According to r2SCAN meta-GGA, Zr<sub>5</sub>InPb<sub>3</sub> (#193) has an elongation of the crystal's equilibrium form of 1.03, a particle flatness (Wulff model) of 1, a fractional area of the dominant set of symmetry-equivalent faces on the Wulff polyhedron of 44 %, a mean specific surface energy of the Wulff polyhedron of 1.30 J/m2, an energy of formation of a 5 nm nanocrystal of -0.176 eV/atom and an equilibrium morphology sphericity of 0.94.
At the r2SCAN+rVV10 level, the (111) surface of L12 ScPt3 (Pm-3m) shows a workfunction of 4.93 eV.
According to r2SCAN+rVV10, HgCd<sub>2</sub>SeS<sub>2</sub> (#44) has an E<sub>form</sub> of -0.58 eV/atom.
At the r2SCAN meta-GGA level, Cd<sub>2</sub>TiO<sub>4</sub> (#55) shows a mass density of 6.70 g/cm^3, an energy relative to the most stable decomposition products of 50 meV per atom and a cohesive energy (E<sub>coh</sub>) of 4.73 eV/atom.
At the r2SCAN+rVV10 level, MgCuP (Pnma) shows a cell volume per atom of 14.6 Å³/atom.
According to r2SCAN+rVV10, a RbSnTe<sub>3</sub>(110) slab (#2) has an E<sub>surf</sub> of 0.19 J/m2.
At the r2SCAN meta-GGA level, the point defect v<sub>Zn</sub><sup>0</sup> in BaIrZn<sub>3</sub> (#74) shows a ΔM<sub>tot</sub> per vacancy of 0.00 μB.
At the r2SCAN+rVV10 level, C<sub>6</sub>O<sub>3</sub>N<sub>6</sub> (#176) shows an E<sub>form</sub> of 0.07 eV/atom.